Computed values

| Formula | Space group | Method | Theoretical energy band gap [eV] |
|---|---|---|---|
| HfNb₂Al | P2₁/m | r²SCAN | 0.00 |
| Ca3Ni3(AsO4)4 | P21/c | HSE | 3.83 |
| Rb₂Ag₃Cl₅ | C2/m | HSE | 3.34 |
| Ca₂ZnP₂ | P2₁/c | r²SCAN | 1.55 |